Calculated properties

We ran r2SCAN+rVV10 on the reaction Ca-O + HF → Ca-F + H-O of one molecule with one Ca-O bond in amorphous CaMgSi2O6 (at one 2.43 Å bond picked as typical, with the attacked Ca bonded to 7 O, and the leaving O to 1 Si and 3 Ca at angles of 105°, 110° and 117° to the bond, at the transition state) (remark: a learned potential made the glass; other bonds change too) and found that its imaginary vibrational frequency with the remaining glass atoms frozen is 209 1/cm, its separation between the Ca under attack and the departing O is 2.54 angstrom, its Ca(attacked)–F(molecule) distance is 2.89 angstrom, its r(F_mol···H_transferred) is 0.97 angstrom and its distance between the leaving-group oxygen and the transferring hydrogen is 1.68 angstrom.
When an ordered monolayer of the phosphonic acid C4H11O3P (R-PO(OH)2 → RPO3* + H2, R = butyl) on clean Au(111) (3.43 molecules per nm², 1 per cell) is calculated with rev-vdW-DF2 (remark: not checked against measurements; without the herringbone reconstruction), the energy change per molecule on reaction of the gas with the uncoated surface (negative if energy is released) is 0.89 eV, the reaction energy per unit area relative to the uncoated surface and gas-phase molecules (negative = favorable) is 3.0 eV/nm² and the substrate workfunction (WF) before SAM deposition is 5.46 eV.